[HSE] TiSc2O in P6_3/mmc: calculated band gap = 0.0 eV
[HSE] W7Ta in C2/m, [100] axis strained uniaxially by -1.6%: calculated band gap = 0.0 eV